First-principles data

With r2SCAN meta-GGA, we obtain for a Ga atom (bonded to 5 O; 3.99 Å from the defect) at an O vacancy holding one H (charge -1; as H on metal; the missing O was bonded to 1 In, 1 Ga and 1 Zn; nearest metals In at 1.8 Å, Zn at 1.9 Å, Ga at 2.1 Å, In at 2.7 Å and In at 3.5 Å) in amorphous InGaZnO4 (remark: not checked against measurements; a learned potential made the glass; it may ionize in a larger cell; metals trap two of the electrons, and in HSE06 such forms are almost never as stable as charge +1; without the cell's charged background, about 0.2 eV higher per unit of positive charge; with the core hole its sign may differ) an initial-state Ga 1s binding energy relative to the average for gallium in the defect-free film of 0.13 eV and a Ga 1s BE shift (initial state only, same atom, defective minus pristine) of 0.02 eV.